PBEsol gives P$_{4}$V$_{3}$W (Pm) an atomic volume of 13 Å^3/atom. rev-vdW-DF2 gives NbSe$_{6}$Te$_{2}$Zr$_{3}$ (P3m1) an atomic volume of 25 Å^3/atom. SevenNet-0 (machine-learned potential) predicts that AuLa$_{2}$Si$_{2}$Zn (P$\bar{6}$m2) has an atomic volume of 23 Å^3/atom. PBEsol predicts that Cu5Fe (Cmmm) (remark: doubtful: two programs disagree under PBEsol) has an atomic volume of 11 Å^3/atom. HSE06 predicts that Ir$_{2}$NbSb$_{2}$Y (Pmn2$_{1}$) has an atomic volume of 21 Å^3/atom. HSE06 predicts that Ge$_{2}$Mn$_{2}$Tm (I4/mmm) (remark: doubtful) has an atomic volume of 19 Å^3/atom. PBEsol predicts that RhRu (P$\bar{3}$m1) (under uniaxial strain of +2% in the [11$\bar{2}$0] direction) has an atomic volume of 14 Å^3/atom. PET-MAD-S 1.6 (machine-learned potential) predicts that C$_{3}$Nb$_{2}$ (Cmcm) has an atomic volume of 10 Å^3/atom. r2SCAN gives Cr$_{2}$FeGaN (P4/mmm) an atomic volume of 12 Å^3/atom. r2SCAN gives ordered Zr$_{0.5}$Hf$_{0.5}$S$_{1.75}$Se$_{0.25}$ (Cm) an atomic volume of 24 Å^3/atom. PBEsol gives GeMn$_{6}$N$_{2}$Zn (P4/mmm) an atomic volume of 10 Å^3/atom. PBEsol gives Co$_{8}$Fe$_{3}$Ir$_{3}$ (Cmmm) (under uniaxial strain of -1.5% in the [010] direction) an atomic volume of 11 Å^3/atom. PBEsol gives γ′-AlCo$_{3}$ ((001) biaxial strain, ε = +1.5%) an atomic volume of 11 Å^3/atom. r2SCAN gives Ba$_{3}$CdGe$_{3}$Sr$_{3}$Zn$_{2}$ (Imm2) an atomic volume of 31 Å^3/atom. MACE-MPA-0 (machine-learned potential) gives Zr2AlC MAX phase (P63/mmc) an atomic volume of 17 Å^3/atom. r2SCAN gives F$_{5}$OV$_{2}$ (C2) ((001) biaxial strain, ε = -2.4%) an atomic volume of 12 Å^3/atom. rVV10+U predicts that ZnHgSSe (P3m1) (-4.5% biaxial strain in the (10-10) plane) has an atomic volume of 24 Å^3/atom. PBEsol gives Ni$_{3}$O$_{4}$ (Cmmm) ((001) biaxial strain, ε = +1.5%) an atomic volume of 9 Å^3/atom. rev-vdW-DF2 predicts that C$_{3}$Te$_{2}$ (Cmce) has an atomic volume of 25 Å^3/atom. PET-OMat-S (machine-learned potential) gives CrFe$_{4}$Ni$_{3}$ (C2) an atomic volume of 11 Å^3/atom. r2SCAN gives IO$_{6}$SrTl (P312) (under uniaxial strain of -2% in the [1$\bar{1}$00] direction) an atomic volume of 15 Å^3/atom. rVV10 gives CH$_{4}$ (I$\bar{4}$3m) (pressurized to 1 GPa) (remark: doubtful: two programs disagree under rVV10) an atomic volume of 8 Å^3/atom. rev-vdW-DF2 predicts that Ge$_{3}$S$_{2}$Te$_{4}$ (P3m1) ((0001) biaxial strain, ε = -0.5%) has an atomic volume of 25 Å^3/atom. SCAN0 predicts that Li$_{2}$SiTe$_{4}$Zn (I$\bar{4}$) has an atomic volume of 29 Å^3/atom. PBEsol+D3(BJ) gives ordered Ga$_{0.5}$Al$_{0.5}$P (C2/m) an atomic volume of 20 Å^3/atom. HSE06+D3 gives O$_{4}$Ru (C2/c) ((001) biaxial strain, ε = +1%) an atomic volume of 17 Å^3/atom. PET-OMat-S (machine-learned potential) gives Cd$_{6}$Mo (Fm$\bar{3}$m) an atomic volume of 22 Å^3/atom. PET-OMat-S (machine-learned potential) gives AlMg$_{2}$Zn (P6$_{3}$/mmc) an atomic volume of 19 Å^3/atom. r2SCAN-L predicts that AlGaInP$_{3}$ (I4mm) has an atomic volume of 19 Å^3/atom. SevenNet-0 (machine-learned potential) gives Co$_{2}$Fe$_{9}$Pd (P4/mmm) an atomic volume of 12 Å^3/atom. r2SCAN gives Hg$_{3}$SSnTe$_{3}$ (Cm) an atomic volume of 28 Å^3/atom. MACE-MPA-0 (machine-learned potential) gives MgHf2Pt4Zn (R-3m) (+2.4% uniaxial strain along [0001]) an atomic volume of 17 Å^3/atom.